transition-state theory on r2SCAN+rVV10 predicts that the reaction Si-H* + HfCp(NMe2)3 → Si-Hf(NMe2)3* + CpH (HfCp(NMe2)3 = (cyclopentadienyl)tris(dimethylamido)hafnium) on Si(110), with one H on each top Si atom (1.25 nm² cell, gas at 10 Pa) (remark: this method missed its lab check on sticking probabilities; with estimated vibrations) has a log10 of the pre-exponential factor for the reaction from the adsorbed state in s⁻¹ at 250 °C of 12.4 and a log k (base 10, k in s⁻¹) for the surface reaction from the adsorbed state at 250 °C of -10.2.
transition-state theory on rev-vdW-DF2//r2SCAN+rVV10 gives the reaction WF6 → WF5* + F* at a full inhibitor layer of butanethiol (bound by BuSH → C4H9S* + ½ H2; 6.1 per nm²), less one molecule per cell, on W (110), bare (10 Pa gas pressure, 1.48 nm² cell) (remark: not checked against measurements; a lower path may exist; from a constrained structure, not a true saddle; the inhibitors move aside, over an unknown barrier; the product can fall back, so it assumes a further step that takes 1 s; the reference layer relaxed to a lower form; the top may be a constrained point on the way into the layer; with estimated vibrations) a log10(net TOF / s⁻¹) at 250 °C, without competing reactions of 3.2, a log10(net TOF / s⁻¹) at 400 °C, without competing reactions of 1.1 and a log10(net TOF / s⁻¹) at 550 °C, without competing reactions of -1.4.